Calculated properties

With r2SCAN-D4//ωB97X-D3(BJ), we obtain for the gas-phase dissociative ionization e⁻ + MnCp(CO)2(NCMe) → MnCp(CO)2⁺ + MeCN + 2 e⁻ (NCMe: acetonitrile) (remark: not checked against measurements; a ground state's spin is unsure) an Eth (thermochemical, 0 K) of 8.53 eV. Calculations on the gas-phase ion-pair formation e⁻ + InCl2(SMe) → InCl2⁻ + SMe⁺ (rearranged) + e⁻ with r2SCAN-D4//ωB97X-D3(BJ) (remark: not checked against measurements) yield an Eth (thermochemical, 0 K) of 7.44 eV. Calculations on the gas-phase dissociative ionization e⁻ + W(CO)5(NMe3) → W(CO)4(NMe3)⁺ (rearranged) + CO + 2 e⁻ with ωB97M-V//ωB97X-D3(BJ) (remark: not checked against measurements; far from the other functionals) yield an Eth (thermochemical, 0 K) of 8.44 eV. With CCSD(T)//ωB97X-D3(BJ), we obtain for the gas-phase ion-pair formation e⁻ + HfCpBr2 → HfBr2⁺ + Cp⁻ + e⁻ (remark: not checked against measurements) an Eth (thermochemical, 0 K) of 10.39 eV. Calculations on the gas-phase dissociative ionization e⁻ + Hf(NH2)(NMe2)2 → Hf(NH2)(NMe2) + NMe2⁺ (rearranged) + 2 e⁻ with ωB97M-V//ωB97X-D3(BJ) (remark: not checked against measurements) yield an Eth (thermochemical, 0 K) of 9.44 eV. With B2GP-PLYP-D3(BJ)//ωB97X-D3(BJ), we obtain for the gas-phase dissociative electron attachment e⁻ + SbMe2(NHtBu) → SbMe(NHtBu) + CH3⁻ (remark: not checked against measurements) an Eth (thermochemical, 0 K) of 2.42 eV. Calculations on the gas-phase dissociative electron attachment e⁻ + La(NEtMe)2(OH) → La(NEtMe)(OH)⁻ + NEtMe with PBE0-D3(BJ)//ωB97X-D3(BJ) (remark: not checked against measurements) yield an Eth (thermochemical, 0 K) of 2.69 eV. With CCSD(T)//ωB97X-D3(BJ), we obtain for the gas-phase ion-pair formation e⁻ + LaPhCl2 → LaPhCl⁺ + Cl⁻ + e⁻ (remark: not checked against measurements) an Eth (thermochemical, 0 K) of 7.06 eV.